Calculations on cadmium replacing silicon (CdSi) in low quartz (SiO2) (net charge -2 e) with r²SCAN (remark: such values missed their lab check; the frozen core may make Si's shifts 10 to 20% too large) yield an average initial-state Si 2p core-level shift (CLS, binding-energy scale) from pristine bulk for 3 atoms in the shell 3.2 Å from the defect center, lower in value of the shell's 2 environments of -2.53 eV and an initial-state Si 2p core-level binding energy shift relative to the pristine crystal for an atom 3.2 Å from the defect center (higher value of 2 inequivalent site types at that distance) of -2.48 eV.

With r²SCAN, we obtain for a complex of hydrogen in an interstitial position and oxygen in an interstitial position (H_i–O_i) in zinc-blende Si0.5Ge0.5 (ordered alloy, charge state +1) (remark: such values missed their lab check; one k-point can split like atoms by about 0.3 eV; the frozen core may make Si's shifts 10 to 20% too large) an initial-state Si 2p core-level shift ΔEB with respect to the perfect crystal for the atom at 1.9 Å from the defect centre of 0.90 eV, an initial-state Si 2p core-level shift ΔEB with respect to the perfect crystal for the atom at 2.8 Å from the defect centre of 0.28 eV, an initial-state Si 2p core-level shift ΔEB with respect to the perfect crystal for the atom at 3.1 Å from the defect centre of 0.37 eV, an initial-state Si 2p core-level shift ΔEB with respect to the perfect crystal for the atom at 3.3 Å from the defect centre of 0.25 eV, an initial-state Si 2p core-level shift ΔEB with respect to the perfect crystal for the atom at 3.6 Å from the defect centre of 0.30 eV and an initial-state Si 2p core-level shift ΔEB with respect to the perfect crystal for the atom at 3.8 Å from the defect centre of 0.30 eV.

With r²SCAN, we obtain for a complex of a silicon-on-carbon antisite and a carbon self-interstitial (Si_C–C_i) in 4H-SiC (4H host, defect of charge 0 at the C site having 4 Si atoms 1.89 Å away) (remark: such values missed their lab check; the frozen core may make Si's shifts 10 to 20% too large) an initial-state Si 2p core-level shift ΔEB with respect to the perfect crystal for the atom at 0.9 Å from the defect centre of -1.78 eV, an initial-state Si 2p core-level shift ΔEB with respect to the perfect crystal for the atom at 1.9 Å from the defect centre of -0.08 eV, an initial-state Si 2p core-level shift ΔEB with respect to the perfect crystal for the atom at 2.2 Å from the defect centre of -0.18 eV, an initial-state Si 2p core-level shift ΔEB with respect to the perfect crystal for the atom at 2.3 Å from the defect centre of -0.74 eV, an initial-state Si 2p core-level shift ΔEB with respect to the perfect crystal for the atom at 2.5 Å from the defect centre of -0.75 eV and an initial-state Si 2p core-level shift ΔEB with respect to the perfect crystal for the atom at 3.1 Å from the defect centre of -0.09 eV.

Calculations on chlorine in an interstitial position (Cl_i) in c-Si (net charge +1 e) with r²SCAN (remark: such values missed their lab check; one k-point can split like atoms by about 0.3 eV; the frozen core may make Si's shifts 10 to 20% too large) yield an initial-state Si 2p core-level shift ΔEB with respect to the perfect crystal for the atom at 3.6 Å from the defect centre of 0.39 eV, an initial-state Si 2p core-level binding-energy shift relative to the perfect crystal, averaged over 5 atoms 3.7 Å from the defect center of 0.37 eV and an initial-state Si 2p core-level shift ΔEB with respect to the perfect crystal for the atom at 4.2 Å from the defect centre of 0.24 eV.

Calculations on a complex of carbon replacing silicon and carbon replacing silicon (CSi–CSi) in β-Si3N4 (net charge -2 e) with r²SCAN (remark: such values missed their lab check) yield an initial-state Si 2p core-level shift ΔEB with respect to the perfect crystal for the atom at 3.0 Å from the defect centre of -0.50 eV, an initial-state Si 2p core-level binding-energy shift relative to the perfect crystal, averaged over 2 atoms 3.2 Å from the defect center of -0.58 eV, an initial-state N 1s core-level binding-energy shift relative to the perfect crystal, averaged over 2 atoms 3.4 Å from the defect center of -3.25 eV, an initial-state Si 2p core-level binding-energy shift relative to the perfect crystal, averaged over 2 atoms 4.3 Å from the defect center of -1.77 eV, an initial-state Si 2p core-level binding-energy shift relative to the perfect crystal, averaged over 2 atoms 4.4 Å from the defect center of -1.84 eV and an initial-state N 1s core-level shift ΔEB with respect to the perfect crystal for the atom at 5.0 Å from the defect centre of -1.04 eV.

With r²SCAN, we obtain for a complex of a nitrogen vacancy defect and hydrogen in an interstitial position (Vac_N–H_i) in Si2N2O [Cmc2_1] (net charge -2 e) (remark: such values missed their lab check; the frozen core may make Si's shifts 10 to 20% too large) an initial-state Si 2p core-level shift ΔEB with respect to the perfect crystal for the atom at 1.1 Å from the defect centre of -2.38 eV, an initial-state Si 2p core-level shift ΔEB with respect to the perfect crystal for the atom at 1.8 Å from the defect centre of -2.41 eV, an initial-state Si 2p core-level shift ΔEB with respect to the perfect crystal for the atom at 2.1 Å from the defect centre of -2.37 eV, an initial-state Si 2p core-level shift ΔEB with respect to the perfect crystal for the atom at 2.8 Å from the defect centre of -1.71 eV and an initial-state Si 2p core-level shift ΔEB with respect to the perfect crystal for the atom at 3.3 Å from the defect centre of -1.39 eV.

Calculations on a complex of fluorine replacing oxygen and an oxygen vacancy defect (FO–VO) in zircon-type HfSiO4 (net charge +1 e) with r²SCAN (remark: such values missed their lab check; the frozen core may make Si's shifts 10 to 20% too large) yield an initial-state Si 2p core-level shift ΔEB with respect to the perfect crystal for the atom at 0.9 Å from the defect centre of 0.41 eV.